Calculated properties

| Crystal | Space group | Case | Functional | Remark | Result |
|---|---|---|---|---|---|
| palladium nickel germanide PdNiGe2 | No. 11 | (010) face, 5.3 Å film | PBEsol | - | average DOS within approximately ±0.2 eV of the Fermi level 0.441 states/eV per atom |
| barium indium gold germanide BaInAuGe2 | No. 107 | neutral Ge vacancy (V_{Ge}), 25-atom cell, from the pure elements | HSE06 | doubtful: it includes the strain energy of another functional's geometry | formation enthalpy 0.64 eV |
| lithium niobium oxide Li6Nb2O7 | No. 2 | - | LDA (VWN) | - | calculated maximum gap around the Fermi energy 2.119 eV; calculated HOMO-LUMO energy gap ΔEHL 0.054 eV |
| BaY4In5 | P4/mmm | (101) surface, 11.1 Å film | r²SCAN+SOC | - | WF 3.27 eV |
| Rb2SrSnTe4 | I-42m | (001) surface, 11.9 Å film | r²SCAN | - | E_vac − E_VBM 5.25 eV |
| tantalum molybdenum chromium nitride Ta2MoCrN4 | No. 187 | - | PBEsol | without LO-TO splitting | maximum zone-center phonon frequency (no LO-TO splitting) 600 cm^-1 |
| lithium terbium selenide LiTbSe2 | No. 166 | (11-20) face, 4.0 Å film | PBEsol | - | maximum spin magnetic moment on a single atom 5.858 μB |
| Ir3Ni7 | C2/m | - | r²SCAN | - | min. internuclear distance 2.503 Å |
| lanthanum scandium nickel sulfide LaScNiS3 | No. 11 | (010) face, 9.3 Å film | PBEsol | - | surface energy γ 1.09 J/m2 |
| lithium lanthanum bismuth selenide Li2LaBiSe4 | No. 10 | neutral La vacancy (V_{La}), 32-atom cell | DD-r²SCANH | - | calculated maximum gap around the Fermi energy 1.832 eV; calculated HOMO-LUMO energy gap ΔEHL 0.000 eV; net spin magnetic moment per cell 1 μB; maximum spin magnetic moment on a single atom 0.173 μB |
| As7Cu6PbPt2Sr4 | No. 5 | close pair | r²SCAN+rVV10 | - | average DOS within approximately ±0.4 eV of the Fermi level 0.369 states/eV per atom |
| magnesium vanadium iodide Mg2VI6 | No. 162 | neutral F interstitial (F_{i}), 27-atom cell, from the pure elements | rVV10 | - | formation enthalpy -2.73 eV |
| strontium palladium tin arsenide SrPd2SnAs | No. 42 | - | PBEsol+DMFT | - | maximum PM-phase persistent d-shell moment 0.015 μB; highest instantaneous on-site magnetic moment of the d electrons 0.670 μB; effective mass enhancement 1.013 |
| CrWN2 | R3m | (11-20) surface, 8.5 Å film | r²SCAN+rVV10 | not the ground state; doubtful: it includes the strain energy of another functional's geometry | surface energy γ 2.44 J/m2 |
| Sc2Ir3Ga | P-3m1 | (10-10) surface, 11.5 Å film | rev-vdW-DF2 | - | average DOS within approximately ±0.2 eV of the Fermi level 0.506 states/eV per atom |
| hafnium niobium titanium carbide HfNb2Ti3C6 | No. 12 | B atom occupying a C lattice site (B_{C}) (site 2 of 2), 1 in 18 | r²SCAN+SOC | doubtful: it includes the strain energy of another functional's geometry | energy of substitution 0.74 eV |
| RhCo5Al6 intermetallic | No. 123 | Zn atom occupying an Al lattice site (Zn_{Al}) (site 1 of 3), 1 in 24 | r²SCAN | - | average DOS within approximately ±0.4 eV of the Fermi level 0.386 states/eV per atom |
| LaCoAl | Pbcm | (100) surface, 5.6 Å film | r²SCAN | - | average DOS within approximately ±0.2 eV of the Fermi level 0.738 states/eV per atom |
| niobium manganese germanide Nb2Mn3Ge | No. 194 | - | PET-OMat-S (machine-learned potential) | - | cell volume per atom 13.8 Å3/atom |
| iron arsenide Fe3As | No. 223 | Si atom occupying an As lattice site (Si_{As}), 1 in 8 | r²SCAN | doubtful | net spin magnetic moment per cell 63.3 μB |
| GeHfO4 | No. 125 | Sc atom occupying a Hf lattice site (Sc_{Hf}), 1 in 8 | r²SCAN | - | net spin magnetic moment per cell 1 μB; maximum spin magnetic moment on a single atom 0.043 μB |
| In7GaSe7S | Pm | neutral In vacancy (site 6 of 7), 32-atom cell, from the pure elements | r²SCAN | doubtful: it includes the strain energy of another functional's geometry | formation enthalpy 2.58 eV |
| SrPt3Ga2 intermetallic | No. 191 | - | r²SCAN | - | average DOS within approximately ±0.4 eV of the Fermi level 0.273 states/eV per atom |
| CePd2Si2 | I4/mmm | (100) surface, 4.1 Å film | SevenNet-l3i5 (machine-learned potential) | - | surface energy γ 1.20 J/m2 |
| Y5LuRu4Ni2 | I4/mmm | - | r²SCAN | - | density 8.239 g/cm3; average nearest-neighbour interatomic distance 2.904 Å; cell length a 4.796 Å; c-axis lattice parameter 19.99 Å; average bond length from Y to its 8 closest atoms 2.917 Å; average bond length from Lu to its 8 closest atoms 2.938 Å |
| silver copper aluminum selenide Ag2CuAlSe4 | No. 82 | neutral Ag vacancy (V_{Ag}) (site 1 of 2), 32-atom cell | PBEsol+DMFT | - | maximum PM-phase persistent d-shell moment 0.030 μB; highest instantaneous on-site magnetic moment of the d electrons 0.451 μB |
| Cl2Cs2F4Se | No. 87 | (101) face, 11.6 Å film | HSE06 | - | calculated band gap 4.05 eV |
| C4N4TaZr7 | No. 6 | neutral O interstitial (O_{i}), 32-atom cell, from the pure elements | PBEsol | - | formation enthalpy -0.18 eV |
| Y2Pd2Ga intermetallic | No. 127 | - | PET-OMAD-S (machine-learned potential) | - | compression modulus 91 GPa |
| manganese zinc tungsten oxide MnZn2WO6 | No. 146 | neutral Mn-on-Zn antisite (Mn_{Zn}) (6-fold site), 40-atom cell | MS1 | not the ground state | net spin magnetic moment per cell 25 μB; maximum spin magnetic moment on a single atom 4.495 μB |
| gallium aluminum sulfide GaAlS3 | No. 155 | neutral Al self-interstitial (Al_{i}), 70-atom cell | r²SCAN+D3(BJ) | - | calculated maximum gap around the Fermi energy 1.502 eV; calculated HOMO-LUMO energy gap ΔEHL 0.000 eV |
| Mg2LaY2 intermetallic | No. 63 | (001) face, 11.0 Å film | PBEsol | - | surface energy γ 0.96 J/m2 |